Ba6O5F (C2/m), (010) surface, 5.8 Å film
functional: r2SCAN
average nearest-neighbor distance: 2.557 Å
film thickness measured between the outermost atomic centers: 4.050 Å
minimum nearest-neighbour distance: 2.513 Å

Cr2V3W6 (C2/m), (110)-oriented surface, 12.7 Å thick film
functional: HSE06
WF: 4.70 eV

Sr5Ga9 (C2/m)
functional: r²SCAN+rVV10
density of states N(E) averaged over approximately EF ± 0.4 eV: 0.336 states/eV per atom

Sn3Se4 (C2/m), (110) surface, 7.6 Å film
functional: optB86b-vdW
remark: doubtful: it includes the strain energy of another functional's geometry
surface energy: 0.44 J m⁻²

AlCo2Ni (I-4m2)
functional: PBEsol+DMFT
largest screened d-shell local moment in the paramagnetic phase: 0.869 μB
largest instantaneous d-electron local moment: 1.589 μB
ratio of the quasiparticle effective mass to the band mass: 2.185

C2Hf3NbSi2 (P3m1), (11-20)-oriented surface, 6.4 Å thick film
functional: PBEsol
density of states N(E) averaged over approximately EF ± 0.2 eV: 0.580 states/eV per atom

FeNb8 (Fmmm), (010)-oriented surface, 19.4 Å thick film
functional: HSE06
calculated band gap Eg: 0.00 eV

AuMgSc (P-62m), Zn at the Au position (Zn_Au) (next to 3 Mg and 6 Sc), 1-in-9 replacement
functional: r2SCAN
lattice constant a: 7.398 Å
c-axis lattice parameter: 3.807 Å
mean dopant–neighbour distance over the 9 closest atoms: 2.906 Å
relative variation of the volume per atom: -0.062 %

CuGa5O8 (F-43m), neutral H at an interstitial site (H_i), 28 atoms per supercell
functional: PBEsol
density of states N(E) averaged over approximately EF ± 0.4 eV: 0.058 states/eV per atom
total magnetization of the cell: 0.000 μB
maximum atom-resolved spin moment: 0.000 μB

1T'-TaTe2, Bi at the Te position (Bi_Te) (site 3 of 3), 1-in-18 replacement
functional: r²SCAN-L
density of states N(E) averaged over approximately EF ± 0.4 eV: 0.448 states/eV per atom

As2Fe3PTi3 (P-6)
functional: HSE06
density of states N(E) averaged over approximately EF ± 0.4 eV: 0.327 states/eV per atom

IrNi3Pd2 (Amm2)
functional: PBEsol
calculated band gap Eg: 0.00 eV

BaNiO3 (P63mc), Zn substituting for Ni, 1 in 6
functional: PBEsol
total magnetization of the cell: 1.9 μB
maximum atom-resolved spin moment: 0.162 μB

Si2Ti (P3212), Zr at the Ti position (Zr_Ti), 1-in-9 replacement
functional: r2SCAN
density of states N(E) averaged over approximately EF ± 0.4 eV: 0.387 states/eV per atom

F4Fr5H (I4/m), (001)-oriented surface, 9.2 Å thick film
functional: PBEsol
surface energy: 0.11 J m⁻²

AlGaTi (I41/amd), Mn at the Ti position (Mn_Ti), 1-in-8 replacement
functional: HSE06
energy of substitution: 1.25 eV

As3Ra (C2/m), Cs at the Ra position (Cs_Ra), 1-in-8 replacement
functional: HSE03
density of states N(E) averaged over approximately EF ± 0.4 eV: 0.107 states/eV per atom

Ca2O4Pt (Pbam)
functional: MACE-MPA-0+D3(BJ) (machine-learned potential)
K0: 127 GPa

BrHSZr, neutral missing Zr atom (V_Zr) in a sheet, 48 atoms per supercell
functional: HSE06
calculated widest band gap in the vicinity of the Fermi level: 1.917 eV
calculated energy separation between the highest filled and lowest empty states: 0.718 eV
total magnetization of the cell: 2 μB
maximum atom-resolved spin moment: 0.168 μB

CoNiRu2 (P-6m2), (11-20)-oriented surface, 5.2 Å thick film
functional: HSE06
remark: doubtful
WF: 4.38 eV

Sc4TiIr5 (P4/mmm)
functional: MS-B86bl
remark: doubtful
density of states N(E) averaged over approximately EF ± 0.2 eV: 0.412 states/eV per atom

CdSe2Te3Zn4 (R3m)
functional: PET-OMat-S (machine-learned potential)
remark: without LO-TO splitting
highest Γ-point phonon frequency: 212 1/cm

Li2NaSb (Fm-3m), (110)-oriented surface, 12.0 Å thick film
functional: PBEsol
electron affinity (EA): 3.07 eV

Br2CaHg (R-3m), (11-20)-oriented surface, 6.2 Å thick film
functional: HSE06
ionization potential: 6.07 eV

SnZr2, (100)-oriented film, ca. 8 Å thick, outermost tin exchanged for germanium
functional: HSE06
WF: 3.17 eV

IrPt2 (P-3m1), Fe substituting for Ir, 1 in 9
functional: r2SCAN
lattice constant a: 2.770 Å
c-axis lattice parameter: 6.715 Å
mean dopant–neighbour distance over the 12 closest atoms: 2.721 Å
relative variation of the volume per atom: -0.296 %

Yb2Si2O7, (110) film, about 11 Å thick, with S for the outermost O
functional: r2SCAN
remark: 4f levels left out
electron affinity (EA): 2.70 eV

ClLaSe (Pnma), (100)-oriented surface, 11.3 Å thick film
functional: HSE06
surface energy: 0.66 J m⁻²

Ba2Ga7In (P-4m2), neutral O at an interstitial site (O_i), pure-element reservoirs, 30-atom supercell
functional: PBEsol
ΔEf: -2.74 eV

BaLa3 (P4/mmm)
functional: PBEsol
density of states N(E) averaged over approximately EF ± 0.2 eV: 1.465 states/eV per atom
average Fermi velocity: 3.179 10⁵ m/s
VRH shear modulus G: 13.72 GPa
E_VRH: 33.54 GPa
elastic stiffness constant C11: 48.54 GPa
elastic stiffness constant C12: -1.42 GPa

LaSi3Ta (P63/mmc), (11-20)-oriented surface, 6.2 Å thick film
functional: r²SCAN+SOC
remark: doubtful: it includes the strain energy of another functional's geometry
surface energy: 1.65 J m⁻²

MoPt2S4SeTe (P1)
functional: r²SCAN+rVV10
average distance from S to its 3 nearest neighbors: 2.414 Å